First-principles data

model structure 2 for the SiO2-on-Si(001) system, Si atom (bonded to 1 H at 1.59 Å and 3 Si at 2.32 to 2.36 Å; bonded to the added H; 6.3 Å into the Si from the interface) at interstitial H (charge +1; 7.3 Å into the Si from the interface) in a stack; HSE06 ΔSCF (remark: atoms' shifts narrowly missed their lab check; one small model of the interface; the frozen core made Si's shifts 12% too large in test molecules); core-level Si 2p binding-energy shift (relative to the mean line inside the Si without the defect) 1.14 eV
c-Si, carbon at an interstitial site neighboring antimony on a lattice site, charge -1, atom: Si with 1 C at 1.77 Å, 2 Si at 2.30 Å and 1 Sb at 2.63 Å, 1.8 Å from the defect; HSE06 ΔSCF on r²SCAN geometries (remark: such values missed their lab check; one k-point can split like atoms by about 0.3 eV; the frozen core may make Si's shifts 10 to 20% too large); core-level Si 2p binding-energy shift (relative to the perfect crystal) -0.26 eV